At the r²SCAN level, LaGeSi (space group No. 119) shows a permittivity at 633 nm (ε1) of -8.8 and a permittivity at 633 nm (ε2) of 16.
At the r²SCAN level, Ca2Rh4CuAs3 (space group No. 115) shows a permittivity at 633 nm (ε1) of -3.5 and a permittivity at 633 nm (ε2) of 15.
According to r²SCAN, Pt2NiAl (space group No. 139) has a permittivity at 633 nm (ε1) of -0.86 and a permittivity at 633 nm (ε2) of 25.
At the r²SCAN level, Ca2RuIrGe2 (space group Ibam) shows a permittivity at 633 nm (ε1) of 3.5 and a permittivity at 633 nm (ε2) of 17.
According to r²SCAN, Mg2InSn3 (space group No. 123) has a permittivity at 633 nm (ε1) of -39 and a permittivity at 633 nm (ε2) of 27.
At the r²SCAN level, Sr3Ni4Si4 (space group No. 71) shows a permittivity at 633 nm (ε1) of -3.7 and a permittivity at 633 nm (ε2) of 11.
According to r²SCAN, La3Ni4Al4 (space group I-43m) has a permittivity at 633 nm (ε1) of 0.03 and a permittivity at 633 nm (ε2) of 21.
According to r²SCAN, MoAl3 (space group No. 71) has a permittivity at 633 nm (ε1) of 25 and a permittivity at 633 nm (ε2) of 19.
According to r²SCAN, Y6SnSe2S3 (space group No. 12) has a permittivity at 633 nm (ε1) of -0.60 and a permittivity at 633 nm (ε2) of 7.4.
At the r²SCAN level, Rh3B (space group No. 63) shows a permittivity at 633 nm (ε1) of -13 and a permittivity at 633 nm (ε2) of 27.
According to r²SCAN, SrIrZn (space group Imma) has a permittivity at 633 nm (ε1) of -5.2 and a permittivity at 633 nm (ε2) of 18.
According to r²SCAN, Ir5AuZn6 (space group No. 71) has a permittivity at 633 nm (ε1) of -1.5 and a permittivity at 633 nm (ε2) of 18.
According to r²SCAN, ScZr2As3 (space group C2/m) has a permittivity at 633 nm (ε1) of 6.8 and a permittivity at 633 nm (ε2) of 10.
According to r²SCAN, PtAg2Au6 (space group C2/m) has a permittivity at 633 nm (ε1) of -11 and a permittivity at 633 nm (ε2) of 10.
According to r²SCAN, YHfAl (space group No. 129) has a permittivity at 633 nm (ε1) of -6.7 and a permittivity at 633 nm (ε2) of 15.
According to r²SCAN, TiNb3Ir4 (space group No. 123) has a permittivity at 633 nm (ε1) of 16 and a permittivity at 633 nm (ε2) of 28.